Within r2SCAN meta-GGA, CrO6OsPb (P312, trigonal) is found to have an absolute local spin moment on Cr including SOC of 2.08 μB and an absolute local spin moment on Os including SOC of 0.71 μB.
Fe2Pt9Zn (P4/mmm, tetragonal) was studied in r2SCAN meta-GGA, where its absolute local spin moment on Fe including SOC equals 3.57 μB.